Computed values

Crystal & Space group & Case & Functional & Remark & Result \\
\hline
hydroxylated anatase TiO2(001) at a terminal OH coverage of 4.7 nm⁻² & - & surface Ti atom (bonded to 5 O and H; 1.7 Å below the adsorbate-free surface's top heavy atom) beside intact adsorbed SiH2Cl2, coverage = 0.78/nm2 & HSE06 ΔSCF on r²SCAN+rVV10 geometries & its lab check passed, but had no case like this; the real surface's full reconstruction is left out; partly dissociated, with a bond stretched by over 18%; less sure for a transition metal in a compound & titanium 2p3/2 core-electron binding energy shift (ΔCEBE) from the same level in the substrate 0.03 eV \\
H at an interstitial site in amorphous In-Hf-Zn oxide (In:Hf:Zn = 3:1:2 at. ratio) & - & mean across sites & DD-PBE0 & a learned potential made the glass; not checked against measurements; in r2SCAN it would probably ionise first at some sites & smallest activation energy for an elementary H jump between metal cations, charge state -1 0.96 eV; lowest single-hop barrier from metal-bound H to hydroxyl, charge state -1 1.09 eV \\
α-aluminium oxide & R-3c & (N_O–Cu_i) defect complex, charge -1, spin 1/2, about C1 symmetry, nucleus: O with 4 Al at 1.81 to 2.08 Å and 1 Cu at 2.29 Å, 2.08 Å from the atom with the most spin & r²SCAN on HSE06 geometries & this charge is never the stable one; in a test radical the isotropic part was over 25% off the all-electron value & a_iso(¹⁷O) -146 MHz; electron–nuclear dipolar coupling constant T for ¹⁷O (A∥ = A_iso + 2T) -13.1 MHz \\
RhAl (rhodium aluminide) & Pm-3m & solute Bi atoms, chemical-potential range limited by precipitation of the pure elements or by vacancies forming spontaneously, without other compounds as competing phases & optB86b-vdW on r²SCAN geometries & the same calculation in r2SCAN missed its lab check; may not be converged with the cell's size; this route is in doubt & equilibrium activation energy for diffusion by the Rh vacancy mechanism, relative to its most stable site (Rh-rich limit) 7.82 eV; activation energy for Rh-vacancy-mediated diffusion at equilibrium under Al-rich conditions, referenced to the most stable site 2.79 eV \\
rearranged bare β-phase Si3N4(0001) after 1.3 replacements per nm² of 2 N by 3 O & - & periodic surface cell, 1.50 nm² in area & RPBE//r²SCAN+rVV10 & a rebuilt layer, which a real surface needn't reach & ΔE_vac vs. the unmodified surface (referenced to the potential deep in the slab) 0.25 eV \\
clean Ir(111) & - & band of the umbrella of CH3 bonded to N (mixed with the antisymmetric deformation of CH3 bonded to N; 7 modes per cell) at the reacting site after the step Hf(NMe2)4 → Hf(NMe2)3* + NMe2*, computational cell 1.0 nm² in area & PBEsol & such values missed their lab check in r2SCAN+rVV10; the product may have lower forms & harmonic band position averaged over modes with intensities as weights 1370 1/cm \\
Si0.5Ge0.5(100) passivated with OH on the Si end and H on the Ge end of every dimer, switching sides from one dimer to the next in the row & - & F atom (in C4F6; bonded to C; F-C 1.31 Å; one of 3 alike) of reacted hexafluorobutadiene (inserted into a surface Ge-Si bond), coverage = 0.82/nm2 & HSE06 ΔSCF on r²SCAN+rVV10 geometries & its lab check passed, but had no case like this; one random arrangement of the alloy; other products may be lower; less sure, as electrons probably drifted into a level that the hole pulls down & F 1s binding energy (referenced to the vacuum level of the adsorbate-free surface, calibrated to one measured line) 693.05 eV \\
the reaction HCOOH* → HCOO* + H* on Rh(111) precovered with 1.3 (Cp) per nm² & - & 1.57 nm² cell & optB88-vdW//rev-vdW-DF2 & the same calculation in rev-vdW-DF2 missed its lab check on clean surfaces' barriers; the clean surface's cell may differ in width & ΔΔE_TS (covered − clean, each vs. gas phase) -0.12 eV \\